When CoFeZr₂ [P4/mmm] is calculated with DFT (PBEsol), the orbital contribution to the magnetic moment of the most magnetic element is 0.015 Bohr magnetons.